Computed values

compound	symmetry	functional	result
Nb$_{4}$Al$_{2}$CN	P$\bar{3}$m1, no. 164	r2SCAN	optical dielectric constant (real part, 633 nm) 3.5; absorptive part ε$_{2}$ of the complex permittivity for 633 nm light 21
Ca$_{2}$EuAsCl$_{3}$	P4/mmm, no. 123	r2SCAN+rVV10	unsigned quadrupole coupling constant (QCC) of Eu 409 MHz; highest Eu NQR frequency 123 MHz; principal EFG component V$_{zz}$ at the As site -3.04 ×10²¹ V/m²; electric field gradient asymmetry η at the arsenic nucleus 0.00; unsigned quadrupole coupling constant (QCC) of As 22.9 MHz; highest As NQR frequency 11.4 MHz
CaNbO$_{4}$	P$\bar{1}$, no. 2	r2SCAN shifted to the HSE06 gap	n(589 nm) at 35° from the b axis 1.90; n (λ = 589 nm, E at 44° to a) 1.94; refractive index at 589 nm at 21° to the c axis 2.09
SrCa$_{2}$Cu$_{2}$	P4/mbm, no. 127	r2SCAN	plasma frequency 2.87 eV; square root of the mean-square Fermi velocity 3.04 ×10⁵ m/s; ρ·λ 21.3 ×10⁻¹⁶ Ω m²; smallest principal plasma frequency 2.67 eV; ħω_p (max) 3.23 eV; ρλ product along the best axis 18.9 ×10⁻¹⁶ Ω m²
ScPt$_{2}$In$_{2}$	Pmmn, no. 59	r2SCAN	average volume of scandium atoms by Bader partitioning 10.8 Å^3; average volume of platinum atoms by Bader partitioning 25.4 Å^3; average volume of indium atoms by Bader partitioning 19.6 Å^3
Ca2HgF6	Immm	r2SCAN shifted to the HSE06 gap	n$_{∞}$ 1.56; high-frequency dielectric constant 2.44; index of refraction n for 589 nm light 1.58; optical birefringence (λ → ∞) 0.002; birefringence at 589 nm 0.003; Abbe value 60
Mn$_{2}$Pd$_{6}$Au	Fmmm, no. 69	r2SCAN	average volume of manganese atoms by Bader partitioning 10.9 Å^3; average volume of palladium atoms by Bader partitioning 16.1 Å^3; average volume of gold atoms by Bader partitioning 17.8 Å^3
SrPtAl	Pbcm	r2SCAN	density of states at the Fermi level 0.41 per eV per atom